First-principles data

anti-K2NiF4-type Ca4Bi2O, +0.5% uniaxial strain along [100]
functional: WC
computed Eg: 0.78 eV

Nd1 Pd2 Sn2 in I4/mmm, tetragonal, -3% uniaxial strain along [100]
functional: HSEsol
total magnetic moment per atom: 0.63 μB/atom

Cl1 F3 Ge1 in Cmc2_1, orthorhombic, at 3 GPa
functional: r2SCAN+D3(BJ)
average electron effective mass: 0.60 m_0

Ni3 Sb1 Sn2 in Cmcm, orthorhombic
functional: PET-OMat-S (machine-learned potential)
formation energy from the elements: -0.27 eV per atom

Co7 Mn1 in P4/mmm, tetragonal
functional: PBEsol
electronic DOS in a window of about ±0.4 eV centered on the Fermi energy: 1.459 states/eV per atom
spin polarisation in the vicinity of the Fermi level: -24.30 %
largest normal-mode wavenumber at the simulation cell's Brillouin-zone center: 278.1 1/cm
maximum spin magnetic moment on a single atom: 2.399 Bohr magnetons

As6 Bi1 K3 Se12 in P-3, trigonal, -1% uniaxial strain along [1-100]
functional: PET-OMAD-S+D3(BJ) (machine-learned potential)
volume: 25.3 A^3/atom

In3 Sb1 Se6 in P2_1/m, monoclinic, on the lattice of SbIn3S6
functional: r2SCAN
average electron effective mass: 0.45 m_0

LaRuOsSi2 in I-4m2
functional: HSE06
electronic DOS in a window of about ±0.2 eV centered on the Fermi energy: 0.312 states/eV per atom
modulus of rigidity (Hill average): 91.09 GPa
Young's modulus E in the Hill approximation: 223.4 GPa
stiffness matrix element C11: 294.4 GPa
stiffness matrix element C12: 116.6 GPa
stiffness matrix element C13: 69.35 GPa

Ag3 Cu4 Sn3 in P3m1, trigonal
functional: revTPSS
computed Eg: 0.00 eV

ordered BBr1.5I1.5 in Pm, monoclinic
functional: HSE06+D3
minimum first-shell distance around I: 2.111 Å
largest I–ligand distance in the first coordination shell: 2.113 Å

LiZn2ScO4 in I-42m
functional: HSE06
lattice parameter a: 6.466 Å
cell length b: 6.466 Å
lattice constant c: 9.272 Å
theoretical density: 4.226 g/cm³
mean nearest-neighbour distance: 1.987 Å

As1 Cd1 Sb1 Si1 in I2_12_12_1, orthorhombic
functional: GLLB-SC
average electron effective mass: 0.05 m_0

CaTaO2 in C2/m
functional: PBEsol
remark: doubtful: it relaxed to a cell whose proportions differ from the given one's by over 8%
formation energy from the elements: -2.16 eV per atom

Se3 Ta2 in P2_1/m, monoclinic, -1.5% biaxial strain in the (100) plane
functional: r2SCAN
volume: 19.9 A^3/atom

As4 Mg1 Sn2 Zn1 in Aem2, orthorhombic
functional: SevenNet-0 (machine-learned potential)
formation energy from the elements: -0.24 eV per atom

Al1 As3 Ga2 in Cm, monoclinic
functional: PBEsol+D3
hole effective mass (harmonic mean over directions): 0.122 m_0

Cu4 Ni1 in I4/mmm, tetragonal
functional: LAK
electronic DOS in a window of about ±0.2 eV centered on the Fermi energy: 0.467 states/eV per atom

F6 In1 Tl1 in R-3, rhombohedral, on the lattice of BiTlF6
functional: HSE06
computed Eg: 4.31 eV

Na5 O4 P1 Te1 in P4/nmm, tetragonal, on the lattice of Ag5PO4Te
functional: HSE06
mean nearest-neighbour distance: 1.965 Å
mean first-shell distance at the Na site: 2.235 Å

Ni1 Pd1 Sb4 in P4/mmm, tetragonal
functional: r2SCAN+rVV10
electronic DOS in a window of about ±0.2 eV centered on the Fermi energy: 0.304 states/eV per atom

In3 Rh2 Ru1 in I4/mmm, tetragonal, +2.25% biaxial strain in the (001) plane
functional: PBEsol
electronic DOS in a window of about ±0.4 eV centered on the Fermi energy: 0.376 states/eV per atom
E_strain: 12.22 meV atom⁻¹
average in-plane stress (tensile positive): 5.468 GPa

Sc4AgNi2Cd in R-3m
functional: PBEsol
remark: without LO-TO splitting
highest phonon wavenumber at q = 0 (without LO–TO splitting): 235 1/cm

Al4 Pt3 in R-3m, rhombohedral
functional: MS-PBEl
formation energy from the elements: -1.03 eV per atom

Cd1 Ir1 Rh1 Ti1 in F-43m, cubic
functional: PET-MAD-S 1.6 (machine-learned potential)
modulus of rigidity (Hill average): 64.21 GPa
Young's modulus E in the Hill approximation: 174.0 GPa
stiffness matrix element C11: 302.1 GPa
stiffness matrix element C12: 124.3 GPa
stiffness matrix element C13: 173.6 GPa
stiffness matrix element C33: 254.5 GPa